Calculated properties

Crystal  Case  Method  Remark  ε(+1/0) − E$_{VBM}$ (orthorhombic Hf$_{0.5}$Zr$_{0.5}$O$_{2}$) [eV]
vacant O site near the interface of orthorhombic-phase Hf$_{0.5}$Zr$_{0.5}$O$_{2}$(100) on amorphous SiO$_{2}$  3.0 Å into the orthorhombic Hf0.5Zr0.5O2 from interface 2, at a site bonded to 2 Hf + 1 Zr  HISS  one site in one model; not converged with the cell's size; the same calculation in HSE06 missed its lab check  5.27